Crystal  Symmetry  Method  Static dielectric constant ε_0
triclinic RhS2O6F2  P-1  r2SCAN+rVV10 and HSE06  3.9
Y2O2(CN2)  P63/mmc  r2SCAN meta-GGA  10.9
cubic Fe5CuO8  F-43m  PBEsol+U  18.7
monoclinic Ba6TeSe5  C2/m  r2SCAN and r2SCAN+rVV10  12.1